Simulation summary

[PET-MAD-S 1.6+D3(BJ) (machine-learned potential)] Y2WN4 in Fddd (remark: without LO-TO splitting): ω_max(Γ) = 916 1/cm
[SevenNet-0 (machine-learned potential)] trigonal CdTiTeO6 in P312 (remark: without LO-TO splitting): ω_max(Γ) = 623 1/cm
[PET-OMat-S+D3(BJ) (machine-learned potential)] rhombohedral In3GaSe3S in R3m (remark: without LO-TO splitting): ω_max(Γ) = 266 1/cm
[DFT (r2SCAN)] L12 Pt3Ni, +4.5% shear strain between [110] and [001] (remark: without LO-TO splitting): ω_max(Γ) = 217 1/cm
[PET-OMat-S (machine-learned potential)] La2TiTe in R-3m (remark: not the ground state; without LO-TO splitting): ω_max(Γ) = 174 1/cm
[DFT-PBEsol] trigonal CsKNaAs in P-3m1, on the lattice of CsKNaP (remark: doubtful: it relaxed to a cell whose proportions differ from the given one's by over 8%; without LO-TO splitting): ω_max(Γ) = 179 1/cm
[DFT (r2SCAN)] monoclinic GaAlN2 in Cm, +0.75% uniaxial strain along [100] (remark: without LO-TO splitting): ω_max(Γ) = 720 1/cm
[DFT-PBEsol] tetragonal CdCo3O4 in P-4m2 (remark: not the ground state; without LO-TO splitting): ω_max(Γ) = 486 1/cm